At the HISS level, a Si dangling bond with three Si back-bonds in the near-interface region of Si(001) covered by Al₂O₃ (0.9 Å into the Si from interface 1, the upper (001) face of Si against Al2O3, total charge 0, reaction: Si• + H2 → Si-H + H) (remark: one path at one site in one model; the bonds that change differ from those named; the released atom ends up bonded, not free; the same calculation in HSE06 missed its lab check) shows a forward barrier of 1.04 eV, a reverse barrier of 1.70 eV and a reaction energy (final less initial state) of -0.66 eV.

At the a mean-field microkinetic model on rev-vdW-DF2 (worse than guessing on published processes) level, thermal ALD of Mo on Mo(110) from Mo(C6H6)(CO)3, then N2H4 (doses: 10 Pa for 2 s then 100 Pa for 10 s, with 5 s purges) (remark: this model missed its lab check; the model has no sink for the precursor's carbon, so any that stays limits growth; saturation is unsure, as dense layers rebuild the surface; self-limited growth, with solid C favoured; the precursor alone deposits more if its residues can form a compound) shows a net Mo growth per cycle (400 °C) of 4.1 atoms/nm².

According to rev-vdW-DF2, SiCl₃N(CH₃)₂ on Si-terminated TiSi(210) (b < c < a setting) has a zero-point energy change on adsorption of 0 eV, a net Bader charge on the adsorbate of -0.10 e, a work function change on adsorption (one adsorbate per 0.97 nm²) of -0.52 eV and a highest harmonic wavenumber of the adsorbate of 3041 cm-1.

According to detailed balance with unit sticking on optB88-vdW//rev-vdW-DF2, CH₂CHCCH on Al-terminated θ-CuAl₂(001) (remark: the same calculation in rev-vdW-DF2 missed its lab check on binding energies) has a log10 of the desorption rate constant in s⁻¹ (200 °C) of -9.6, a log10 of the desorption rate constant in s⁻¹ (300 °C) of -4.6 and a log10 of the desorption rate constant in s⁻¹ (400 °C) of -1.1.